Simulation summary

HSE06 with spin–orbit coupling run on junction between GaN and In0.125Al0.4375Ga0.4375N, coherently strained to (10−10)-oriented GaN (remark: this method failed a lab check: barrier for holes) finished: valence band discontinuity ΔE_v (positive if higher in GaN) = 0.207 eV
r²SCAN+rVV10 run on Ag(111) on HfSiO4(100) (zircon structure) finished: equilibrium interface separation d_eq = 2.21 angstrom
r²SCAN+rVV10 with HSE06 band edges run on hexagonal NbN(10-10) contact to cubic ZrCoBi(110) (remark: this method failed a lab check: a barrier's change between two metals on one substrate) finished: electron Schottky barrier = 0.37 eV, hole Schottky barrier = 0.93 eV
r²SCAN+rVV10 run on Fm-3m MgO(100) on I4/mmm Sr4P2O(001) finished: ideal work of separation (W_sep) = 0.59 J/m2, shortest distance across the interface = 2.60 angstrom, interfacial dipole = -0.17 eV
r²SCAN with HSE06 band edges run on HfPd3 on Si(111) (remark: this method failed its lab check) finished: electron Schottky barrier = 0.58 eV, hole Schottky barrier = 0.53 eV
r²SCAN+rVV10 run on Zn(0001) on top of Co-terminated CoSi(111) finished: separation work = 2.02 J/m2, metal–substrate work of adhesion W_a (not exceeding 2σ_metal) = 1.15 J/m2, equilibrium wetting angle θ_eq = 0 deg, equilibrium interface separation d_eq = 1.46 angstrom
r²SCAN with HSE06 band edges run on MoB/c-BN(110) contact (remark: this method failed its lab check) finished: electron Schottky barrier = 3.09 eV, hole Schottky barrier = 2.69 eV
r²SCAN+rVV10 run on film of cubic FeNi3(110) on cubic ZrO2(110) finished: shortest distance across the interface = 1.92 angstrom, interfacial dipole = 1.12 eV
HSE06 with r²SCAN's spin-orbit shift run on 1L-phosphorene/1L-Mo0.75W0.25S2 finished: theoretical bandgap of Mo0.75W0.25S2 = 2.064 eV, theoretical bandgap of phosphorene = 1.554 eV
r²SCAN+rVV10 with HSE06 band edges run on trigonal BaMg2P2(0001) grown on monoclinic MgGeO3(110) finished: valence band discontinuity ΔE_v (positive if higher in BaMg2P2) = 3.53 eV, conduction band discontinuity ΔE_c (positive if higher in BaMg2P2) = 0.70 eV
r²SCAN run on Hf on amorphous SiO2 (remark: a learned potential made the glass) finished: effective workfunction Φ_eff = 3.705 eV, Φ_m,vac (separated metal slab) = 3.478 eV, unrelaxed W_sep = 3.085 J/m2
r²SCAN+rVV10 with HSE06 band edges run on tetragonal TiAl(101) contact to cubic Cs2ZrCl6(111) (remark: this method failed a lab check: a barrier's change between two metals on one substrate) finished: electron Schottky barrier = 0.49 eV, hole Schottky barrier = 4.43 eV